First-principles data

3C-CSi (F-43m), Co_C, charge +2, 1 unpaired electron, Co relaxed off the site, like an interstitial beside a vacancy, no free-carrier scattering, 1e20 defects/cm³ by HSE06 (partly with r²SCAN force constants) + T-matrix and Boltzmann transport (remark: the same calculation in r2SCAN missed its lab check on dopants that give free carriers; the defect's scattering is probably a little low; leaves out scattering by the defect's spin or reorientation; may not be converged in the phonon mesh; from a small supercell, whose images affect the defect strongly; rough, as a distortion around the defect is nearly unstable) -> phonon thermal conductivity at 300 K with mean free paths limited to 20 nm by boundary scattering 26.9 W/(m·K), phonon thermal conductivity at 300 K with mean free paths limited to 100 nm by boundary scattering 50.4 W/(m·K), phonon thermal conductivity at 300 K with mean free paths limited to 1000 nm by boundary scattering 70.3 W/(m·K)